Simulation summary

r2SCAN+rVV10 with HSE06 band edges run on I-43d Th3P4(110) on P3221 SiO2(01-11) finished: band offset VBM(Th3P4) − VBM(SiO2) = 4.51 eV, band offset CBM(Th3P4) − CBM(SiO2) = -2.81 eV
r2SCAN+rVV10 with HSE06 band edges run on tetragonal LaCuOS (001)/tetragonal GeO2 (100) stack finished: band offset VBM(LaCuOS) − VBM(GeO2) = 3.46 eV, band offset CBM(LaCuOS) − CBM(GeO2) = 2.57 eV
r2SCAN+rVV10 with HSE06 band edges run on cubic BP (110)/tetragonal Ca4Sb2O (001) stack finished: band offset VBM(BP) − VBM(Ca4Sb2O) = 0.152 eV, band offset CBM(BP) − CBM(Ca4Sb2O) = 0.738 eV
r2SCAN+rVV10 with HSE06 band edges run on cubic GaSb (110)/tetragonal HfO2 (100) stack, fit 3 finished: band offset VBM(GaSb) − VBM(HfO2) = 3.93 eV, band offset CBM(GaSb) − CBM(HfO2) = -1.76 eV
r2SCAN+rVV10 with HSE06 band edges run on cubic InAs (110)/cubic SiGe (110) stack finished: band offset VBM(InAs) − VBM(SiGe) = -0.658 eV, band offset CBM(InAs) − CBM(SiGe) = -1.37 eV
r2SCAN+rVV10 with HSE06 band edges run on rhombohedral KLaO2 (0001)/cubic K2O (111) stack finished: band offset VBM(KLaO2) − VBM(K2O) = -1.13 eV, band offset CBM(KLaO2) − CBM(K2O) = 0.788 eV
r2SCAN+rVV10 with HSE06 band edges run on orthorhombic LiC (101)/rhombohedral BaTiO3 (11-20) stack finished: band offset VBM(LiC) − VBM(BaTiO3) = 0.0254 eV, band offset CBM(LiC) − CBM(BaTiO3) = 1.00 eV
r2SCAN+rVV10 with HSE06 band edges run on tetragonal ZrO2 (001)/cubic AlAs (100) stack finished: band offset VBM(ZrO2) − VBM(AlAs) = -3.81 eV, band offset CBM(ZrO2) − CBM(AlAs) = -0.101 eV
r2SCAN+rVV10 with HSE06 band edges run on Ia-3 Lu2O3(110) on P-4m2 InGaP2(112) [zincblende (110)] finished: band offset VBM(Lu2O3) − VBM(InGaP2) = -2.16 eV, band offset CBM(Lu2O3) − CBM(InGaP2) = 1.78 eV
r2SCAN+rVV10 with HSE06 band edges run on tetragonal PbTiO3 (100)/cubic RbGeI3 (110) stack finished: band offset VBM(PbTiO3) − VBM(RbGeI3) = -1.11 eV, band offset CBM(PbTiO3) − CBM(RbGeI3) = 1.39 eV
r2SCAN+rVV10 with HSE06 band edges run on orthorhombic Ba2ZnAs2 (010)/cubic GaN (110) stack finished: band offset VBM(Ba2ZnAs2) − VBM(GaN) = 1.90 eV, band offset CBM(Ba2ZnAs2) − CBM(GaN) = 0.0125 eV
r2SCAN+rVV10 with HSE06 band edges run on Fm-3m MgS(100) on I-42d CuInSe2(103) finished: band offset VBM(MgS) − VBM(CuInSe2) = -1.42 eV, band offset CBM(MgS) − CBM(CuInSe2) = 1.67 eV